DFT results

Formula & Case & Method & Remark & Result \\
\hline
bare (111) face of copper & reaction [C2H5O]* + HfCl4 → Cl* + [C2H5O]HfCl3 at a full inhibitor layer of ethanol (bound by EtOH → C2H5O* + ½ H2; 4.7 per nm²), 1.48 nm² surface unit cell, gas-phase pressure of 10 Pa & transition-state theory on r2SCAN+rVV10 & not checked against measurements; a lower path may exist; from a constrained structure, not a true saddle; the top may be a constrained point on the way into the layer; with estimated vibrations & log10 of the prefactor of the reaction from the adsorbed state in s⁻¹ (250 °C) 13.6; log10 of the rate constant of the reaction from the adsorbed state in s⁻¹ (250 °C) 10.2 \\
vacancy of Sn beside a vacancy of S in free-standing monolayer 1T-SnS2 & - & r2SCAN+rVV10+SOC & one charge is never the lowest in HSE06 (negative U); such values missed their lab check & transition level above valence band (+2/+1) 0.72 eV; transition level below conduction band (+2/+1) 1.23 eV; transition level relative to the vacuum level (+2/+1) -6.39 eV; transition level above valence band (+1/0) 0.61 eV; transition level below conduction band (+1/0) 1.34 eV; transition level relative to the vacuum level (+1/0) -6.50 eV \\
amorphous Si3N4 film surface with NH2 and NH site densities of 4.3 and 4.3 nm⁻², respectively & reaction CHO2* + H2O → HCOOH + OH* at a full inhibitor layer of HCOOH (bound by HCOOH + NH2* → CHO2* + NH3; 4.3 per nm²), 1.16 nm² surface unit cell, gas-phase pressure of 10 Pa & transition-state theory on r2SCAN+rVV10 & this method missed its lab check on layers' densities and losses; its edge-sharing tetrahedra may be unusually reactive; one patch of a glass that a learned potential made; the loss may only thin the layer; the slab has a lower form & log10 of the net rate per site in s⁻¹, ignoring competing reactions (150 °C) -2.8; log10 of the net rate per site in s⁻¹, ignoring competing reactions (250 °C) -2.3; log10 of the net rate per site in s⁻¹, ignoring competing reactions (350 °C) -1.9; log10 of the net rate per site in s⁻¹, ignoring competing reactions (450 °C) -1.7 \\
amorphous SiBCN containing 8 atomic percent hydrogen (modeled as Si28B24N54C8H10) & one CO molecule, most stable site in a single supercell, center 3.12 Å from the nearest unperturbed host atom, shortest guest–host distance d(C–H) = 2.69 Å & r2SCAN+rVV10 & not checked against measurements; the glass is a bond-switching model; for the intact gas, which may also react with the glass & solution energy (from the free gas, negative if bound) -0.45 eV; zero-point correction to the solution energy 0.04 eV \\
amorphous multicomponent oxide with In, Ga and Zn cations in a mole ratio of 3:1:2 & In atom (with a share of the trapped electrons; neighbours O at 2.24, 2.26, 2.29, 2.30 and 2.34 Å; nearest metal Ga at 2.61 Å; 2.34 Å from the defect) at interstitial H (charge -1; as a hydroxyl; nearest metals In at 2.3 Å, In at 2.4 Å, In at 2.4 Å, In at 2.8 Å and In at 2.9 Å) & HSE06 on r2SCAN geometries & such values missed their lab check, which had only other elements; a learned potential made the glass; it may ionize in a larger cell; metals trap two of the electrons, and in HSE06 such forms are almost never as stable as charge +1 & quadrupole coupling C_Q of ¹¹⁵In -200 MHz; field-gradient asymmetry η 0.13 \\
interstitial Ni solute atom in organically modified silicate glass (SiCOH) with two methyl groups to every three Si & net charge 0, mean of per-cell minimum-energy sites & DFT-r2SCAN & the glass is a bond-switching model & Bader charge of Ni 0.20 e; net spin moment 0 μB \\
As dangling bond (backed by one As, one Ga and one In) with O in place of the As near the interface of Al2O3 on As-terminated In0.5Ga0.5As(001) & 0.9 Å inside the In0.5Ga0.5As from interface 1, where its top As-terminated (001) surface meets Al2O3 & DFT-HSE06 & one site in one model; this method missed its lab check & isotropic As-75 hyperfine coupling of the atom with the most spin (charge state -1) -42.4 MHz \\
SiCl2I2 on Si-terminated NiSi2(111) & - & optB88-vdW//rev-vdW-DF2 & the same calculation in rev-vdW-DF2 missed its lab check & adsorption energy (negative if bound) -0.73 eV; formation energy (against HCl(g), SiH4(g), HI(g) and H2(g)) -3.68 eV \\
gas-phase ion-pair formation e⁻ + SiMeF → SiMe⁺ + F⁻ + e⁻ & - & r2SCAN-D4//ωB97X-D3(BJ) & not checked against measurements & thermochemical threshold energy at 0 K 10.09 eV \\
wurtzite GaN with B on 8.33% of the cation sites & (0001) film at -1% biaxial strain, one quasi-random Ga44B4N48 cell, single domain & DFT-PBEsol & not checked against measurements & elastic constant C11 383 GPa; elastic constant C12 148 GPa; elastic constant C13 101 GPa; elastic constant C33 415 GPa; elastic constant C44 97 GPa \\
dissociative electron attachment to gas-phase OsBr2 yielding OsBr⁻ + Br & - & CCSD(T)//ωB97X-D3(BJ) & not checked against measurements; includes a large, rough spin-orbit shift & thermochemical threshold energy at 0 K 1.59 eV \\
a-InGaZnO4 (low density, 5.24 g/cc) & Ga atom (bonded to 4 O; 3.47 Å from the defect) at an O vacancy (charge 0; the missing O was bonded to 1 In, 1 Ga and 1 Zn; nearest metals Ga at 1.5 Å, Zn at 1.7 Å, In at 2.3 Å, Zn at 3.0 Å and Zn at 3.2 Å) & DFT-r2SCAN & such values missed their lab check; a learned potential made the glass; the structure isn't a minimum in HSE06 & quadrupole coupling C_Q of ⁷¹Ga 11.4 MHz; field-gradient asymmetry η 0.65 \\